{"formula": "O3 on α-cristobalite SiO2(101) with 2.4 trimethylsiloxy and 2.4 OH groups per nm²", "case": "molecularly adsorbed at 0.61 per nm²", "xc": "rev-vdW-DF2//r2SCAN+rVV10", "remark": "not checked against measurements; one of several forms of this termination; at best metastable, as a reacted form is lower in r2SCAN+rVV10", "adsorbate binding energy E_b (more negative = stronger binding) [eV]": -0.33}
{"formula": "m-phase HfO2 (P21/c) containing aluminum at 6.25% and niobium at 6.25% of all cations", "case": "zero stress, one Hf28Al2Nb2O64 special quasirandom structure (SQS)", "xc": "r2SCAN", "remark": "not checked against measurements", "average high-frequency dielectric constant ε_∞": 4.60}
{"formula": "F-terminated α-Al2O3(0001) (15.3 F/nm²)", "case": "ligand transfer F* + SiCl4 → Cl* + SiFCl3, which hands Cl to a top Al atom (originally bonded to 3 O and 3 F), simulation cell with a 1.37 nm² cross-section parallel to the surface", "xc": "HSE06-D3(BJ)//r2SCAN+rVV10", "remark": "not checked against measurements; a surface atom is also pulled from its site", "reaction energy from the separated reactants to the adsorbed products, before desorption [eV]": 1.76}
{"formula": "germanium atom replacing sulfur in a free-standing 1T-HfS2 monolayer", "xc": "HSE06", "remark": "such sites, shapes and spins missed their lab check", "net spin magnetic moment (q = +2) [μB]": 0.0, "nearest-neighbour Ge–S distance in charge state +2 [Å]": 2.46, "Δz of Ge above the outermost atomic plane (q = +2) [Å]": 0.86, "Bader net charge on germanium in charge state +2 [e]": 0.34, "net spin magnetic moment (q = 0) [μB]": 2, "nearest-neighbour Ge–Hf distance in charge state 0 [Å]": 2.91}
{"formula": "the reaction N2O* → NO* + N* on Cu(111)", "xc": "rev-vdW-DF2", "d_TS(N–N) of the breaking bond [Å]": 2.27, "ν_imag of the transition state (magnitude, slab frozen) [cm^-1]": 49, "Bader charge on the adsorbate in the transition state (net) [e]": -1.00, "E_ZPE(TS) − E_ZPE(IS) [eV]": -0.07}
{"formula": "an adatom of Ag on free-standing monolayer 2H-WSe2", "xc": "HSE06", "remark": "not checked against measurements", "binding energy of the free neutral atom to the sheet (positive if bound) [eV]": 0.26}
{"formula": "bare Ru(0001)", "case": "reaction HfCl4 → HfCl3* + Cl* at a full inhibitor layer of bis(dimethylamino)dimethylsilane (bound by SiMe2(NMe2)2 → SiC6H17N2* + ½ H2; 1.9 per nm²), 1.57 nm² cell", "xc": "r2SCAN+rVV10", "remark": "not checked against measurements; the inhibitors move aside, over an unknown barrier", "reaction energy with the products still adsorbed, referenced to the separated reactants [eV]": -1.56}
{"formula": "zinc blende Al0.83Sc0.17N with In on 2.08% of the cation sites", "case": "stress-free, one quasi-random Al39Sc8InN48 cell", "xc": "HSE06 on r2SCAN+rVV10 geometries", "remark": "not checked against measurements", "E_VBM − E_VBM(wurtzite), aligned at the anions [eV]": -0.13, "lowest unoccupied level relative to that of the wurtzite phase, aligned at the anions [eV]": -0.94}
{"formula": "reduced-density amorphous InGaZnO4 (ρ = 5.24 g cm⁻³)", "case": "O atom (neighbours Ga at 1.86 Å (which has 4 O), In at 2.03 Å (4 O), Zn at 2.14 Å (4 O); 2.02 Å from the defect) at an O vacancy holding one H (charge +1; as H on metal; the missing O was bonded to 1 In, 2 Ga and 1 Zn; nearest metals Ga at 2.0 Å, Ga at 2.0 Å, Zn at 2.1 Å, In at 2.4 Å and Zn at 3.7 Å)", "xc": "r2SCAN", "remark": "such values missed their lab check; a learned potential made the glass; the structure isn't a minimum in HSE06; the sign means little, as η is near 1", "¹⁷O quadrupole coupling constant (C_Q) [MHz]": 5.20, "quadrupolar asymmetry parameter η_Q": 1}
{"formula": "rs-ZnO with 8.33 cation% Li and 8.33 cation% In", "case": "zero stress, one Zn40Li4In4O48 special quasirandom structure (SQS)", "xc": "LDA", "remark": "not checked against measurements", "unit-cell edge length a [Å]": 4.239}
{"formula": "dissociation of gaseous W(CO)4(PF3)⁻ into W(CO)3(PF3)⁻ and CO", "xc": "ωB97M-V//ωB97X-D3(BJ)", "remark": "not checked against measurements", "reaction energy for dissociation at 0 K [eV]": 2.05}
{"formula": "gas-phase reaction TiBr4 + CH3OH → Ti(CH3O)Br3 + HBr", "xc": "transition-state theory with Eckart tunneling on ωB97M-V//ωB97X-D3(BJ)", "remark": "this method missed its lab check on rates", "log10(k_∞/k_coll) at 100 °C": -7.5, "log10(k_∞/k_coll) at 200 °C": -6.9, "log10(k_∞/k_coll) at 300 °C": -6.4, "log10(k_∞/k_coll) at 400 °C": -6.1}
{"formula": "gaseous Mg(NH2)(NEtMe)", "case": "name: amido(ethylmethylamido)magnesium", "xc": "binary-encounter-Bethe (BEB) theory on Hartree-Fock orbitals with an ωB97M-V threshold", "remark": "not checked against measurements", "total electron-impact ionization cross section at 50 eV [Å²]": 15.4, "total electron-impact ionization cross section at 70 eV [Å²]": 16.1, "total electron-impact ionization cross section at 100 eV [Å²]": 15.6, "total electron-impact ionization cross section at 200 eV [Å²]": 12.2, "total electron-impact ionization cross section at 500 eV [Å²]": 7.12, "total electron-impact ionization cross section at 1000 eV [Å²]": 4.29}
{"formula": "Zr-doped SnO2 (P42/mnm, 6.25% of Sn sites substituted, 1.7×10²¹ cm⁻³)", "case": "periodically repeated neutral dopants, lattice constants fixed at the undoped r2SCAN values, no SOC", "xc": "TASK on r2SCAN geometries", "remark": "not checked against measurements", "VBM energy of the doped crystal relative to the pristine VBM, after alignment at the host cores [eV]": -0.007, "Bloch spectral weight of the VB edge [%]": 100, "Zr character of the VBM [%]": 0.0, "shift of the conduction band minimum on doping, referenced to the host atomic cores [eV]": 0.278, "retained spectral weight at the conduction band minimum (CBM) [%]": 91, "fraction of the conduction band edge state on zirconium [%]": 0.8}
{"formula": "zinc-blende InP", "sg": "F-43m", "case": "vacancy of In, charge 0, spin 1/2, about Cs symmetry, nucleus: P with 4 In at 2.55 to 2.59 Å, 2.59 Å from the atom with the most spin", "xc": "DD-PBE0 on HSE06 geometries", "remark": "a lower, rearranged state exists; the state is in doubt; the isotropic part lacks core polarization", "A_iso(³¹P) [MHz]": 152, "dipolar ³¹P hyperfine coupling T (A∥ = A_iso + 2T) [MHz]": 17.2}
{"formula": "rs-AlN with 25 cation% Zn and 8.33 cation% W", "case": "zero stress, one Al32Zn12W4N48 special quasirandom structure (SQS)", "xc": "r2SCAN+rVV10", "volume per cation [Å^3]": 17.83}
{"formula": "clean Co(0001) surface", "case": "C atom (in C7H10Pt; bonded to H, 2 C and Pt) of reacted Pt(MeCp)Me3 (split into C7H10Pt (on Co) and 2 × CH3 (on Co)), coverage 1.19 × 10¹⁴ cm⁻²", "xc": "r2SCAN ΔSCF on r2SCAN+rVV10 geometries", "remark": "not checked against measurements; other products may be lower", "core-level C 1s binding-energy shift (relative to C bonded to H, 2 C and Pt in gaseous Pt(MeCp)Me3, 1.43, 1.43 and 2.33 Å from its heavy neighbours, after adding the adsorbate-free surface's work function) [eV]": -0.78, "initial-state part of the C 1s shift (relative to C bonded to H, 2 C and Pt in gaseous Pt(MeCp)Me3, 1.43, 1.43 and 2.33 Å from its heavy neighbours, after adding the adsorbate-free surface's work function) [eV]": 1.61, "final-state (screening) part of the C 1s shift (relative to C bonded to H, 2 C and Pt in gaseous Pt(MeCp)Me3, 1.43, 1.43 and 2.33 Å from its heavy neighbours, after adding the adsorbate-free surface's work function) [eV]": -2.39}
{"formula": "H-terminated Ge(111) (one H per surface Ge atom)", "case": "etch step (*Ge)3GeH + HCl(g) → (*Ge)3GeCl + H2(g) (HCl replacing H), computational cell spanning 1.25 nm² in the surface plane", "xc": "transition-state theory on rev-vdW-DF2//r2SCAN+rVV10", "remark": "r2SCAN+rVV10 missed its lab check on barriers", "log10 of the reaction rate per free site in s⁻¹ from the gas phase at 1 Torr and 25 °C": -11.2, "log10 of the reaction rate per free site in s⁻¹ from the gas phase at 1 Torr and 250 °C": -4.7, "log10 of the reaction rate per free site in s⁻¹ from the gas phase at 1 Torr and 600 °C": -1.1, "log10 of the elementary-step rate constant in s⁻¹ from the adsorbed state at T = 25 °C": -4.6}
{"formula": "antiparallel two-layer stack with the lower GaS layer on AbbA sites and the upper SnS2 layer on CbA sites", "case": "stacking written from the bottom layer up, anion sites capitalized, lattice mismatch fully accommodated by strain", "xc": "r2SCAN+rVV10", "remark": "not checked against measurements", "valence band edge vs. the vacuum level above the top surface (at 0.24 of the way along Γ→K) [eV]": -6.356, "wavefunction weight on layer 1 from the bottom at the valence band edge E_v [%]": 92, "wavefunction weight on layer 2 from the bottom at the valence band edge E_v [%]": 8, "conduction band minimum at M relative to the top vacuum level [eV]": -5.101, "projected weight of the lowest-energy conduction band state on layer 1 from the bottom [%]": 2, "projected weight of the lowest-energy conduction band state on layer 2 from the bottom [%]": 98}
{"formula": "decomposition of adsorbed CHC(C)O to adsorbed CCO and adsorbed CH on the Mo(110) surface", "xc": "harmonic transition-state theory on optB88-vdW//rev-vdW-DF2", "remark": "the same calculation in rev-vdW-DF2 missed its lab check on barriers", "log10(k_f/s⁻¹) at 200 °C": 7.9, "log10(k_f/s⁻¹) at 300 °C": 8.8, "log10(k_f/s⁻¹) at 400 °C": 9.5, "300 °C reverse rate constant per site at unit coverages, log10(k/s⁻¹)": 0.7}
{"formula": "single O vacancy in a freestanding SnO monolayer", "xc": "HSE06", "remark": "such sites, shapes and spins missed their lab check", "net spin magnetic moment (q = +2) [μB]": 0.0, "net spin magnetic moment (q = +1) [μB]": 1, "net spin magnetic moment (q = 0) [μB]": 0.0, "net spin magnetic moment (q = -1) [μB]": 1, "net spin magnetic moment (q = -2) [μB]": 0.0}
{"formula": "clean C54-TiSi2(001) surface", "case": "(cyclopentadienyl)tris(dimethylamido)hafnium adsorbed, 1.57 nm² slab cell, gas phase at 10 Pa", "xc": "transition-state theory on rev-vdW-DF2//r2SCAN+rVV10", "remark": "not checked against measurements; the adsorbed molecule has a nearly broken bond; the slab has a lower form", "log10 θ_mol,eq (fractional, non-reactive) at 250 °C": 0.0}
{"formula": "reaction Mo(C6H6)2* → Mo(cyclo[CCHCHCHCHCH])(C6H6)* + H* on Mo/N-terminated β-Mo2N(001)", "xc": "rev-vdW-DF2", "remark": "this method missed its lab check", "E_TS − E_IS, with the adsorbed reactant as initial state [eV]": 0.28, "E_a,app (from the gas-phase reactant) [eV]": -1.42}
{"formula": "silicon–gallium neutral-atom pair in isolation", "case": "most stable electronic state found, E = 0 for the dissociated atoms", "xc": "scalar-relativistic r2SCAN", "remark": "not checked against measurements", "energy relative to the separated atoms at R = 1.8 Å [eV]": 0.193, "energy relative to the separated atoms at R = 2 Å [eV]": -1.686, "energy relative to the separated atoms at R = 2.2 Å [eV]": -2.467}
{"formula": "Si32C16O48H32 supercell representing OSG (SiCOH) with one CH2 bridge per three oxygen bridges", "case": "reaction Si-C + H2 → Si-H + H-C of one molecule with one Si-C bond, single site chosen for a low-energy product: bond length 1.87 Å, Si under attack with 2 O and 2 C neighbors, departing C with 2 H and 2 Si neighbors and angles to the bond of 107°, 111° and 116°", "xc": "transition-state theory on r2SCAN+rVV10", "remark": "not checked against measurements; the glass is a bond-switching model; other bonds change too; no tunnelling or back reaction", "decadic logarithm of the kinetic prefactor in s⁻¹ with the zero-point vibrational term at 900 °C": 9.0}
{"formula": "reaction CH3CHO* + O* → CH3CO* + OH* on the W(110) surface", "xc": "rev-vdW-DF2", "C-H bond length in the transition state (breaking bond) [Å]": 1.57, "transition-state H–O distance for the bond being formed [Å]": 1.22, "ν_imag of the transition state (magnitude, slab frozen) [cm^-1]": 1372, "Bader charge on the adsorbate in the transition state (net) [e]": -1.95, "E_ZPE(TS) − E_ZPE(IS) [eV]": -0.11}
{"formula": "bare amorphous HfO2", "case": "ligand transfer O* + Hacac → O-H* + acac*, which hands acac to a top Hf atom (originally bonded to 5 O), 1.19 nm² cell", "xc": "r2SCAN+rVV10", "remark": "one patch of a glass that a learned potential made", "ZPVE correction to the adsorption energy before reaction [eV]": 0.02, "difference in zero-point vibrational energy between the product and the separated reactants [eV]": 0.00}
{"formula": "perovskite cell of 8 SrTiO3 units with co-substitution of 6 Sr by Y and 6 Ti by Al", "case": "single SQS, relaxed to zero stress", "xc": "LDA", "remark": "not checked against measurements", "total energy minus the combined energy of 0.25 SrTiO3 and 0.75 YAlO3, each in the perovskite structure [meV per formula unit]": 147.3}
{"formula": "amorphous SiBCN containing 8 atomic percent hydrogen (modeled as Si28B24N54C8H10)", "case": "one Kr atom, at one cell's bottleneck, in a ring of 5 Si, 2 B, 2 C and 5 N atoms, centred 1.85 Å from the nearest atom of the undisturbed glass, closest contact Kr to B 2.52 Å, at the transition state", "xc": "r2SCAN+rVV10", "remark": "the glass is a bond-switching model", "Bader charge on Kr [e]": 0.00, "maximum host-atom displacement [Å]": 1.69, "strain energy of the glass network [eV]": 0.61}
{"formula": "C", "sg": "Fd-3m", "case": "Mg on C's site next to O on C's site, charge -1, Cs symmetry", "xc": "RPBE at r2SCAN's lattice", "average O–C bond length over 2 bonds to the defect O [Å]": 1.432}
{"formula": "gas-phase ion-pair formation e⁻ + Si(OMe)3(OAc) → Si(OMe)3⁺ + OAc⁻ + e⁻", "xc": "PBE0-D3(BJ)//ωB97X-D3(BJ)", "remark": "not checked against measurements", "thermochemical threshold E_th(0 K) [eV]": 8.25}
{"formula": "gas-phase reaction Ag(Me-amd) + H2O → Ag(OH) + HMe-amd", "case": "Me-amd: N,N'-dimethylacetamidinato", "xc": "transition-state theory on r2SCAN-D4//PBE0-D3(BJ)", "remark": "not checked against measurements; the saddle lies below the separated products; the reactants first form a complex; the barrier from the reactants' complex may be much higher", "log10 of the rate per molecule in s⁻¹ at a co-reactant partial pressure of 100 Pa and 200 °C": 2.4, "log10 of the rate per molecule in s⁻¹ at a co-reactant partial pressure of 100 Pa and 300 °C": 3.3, "log10 of the rate per molecule in s⁻¹ at a co-reactant partial pressure of 100 Pa and 400 °C": 4.0}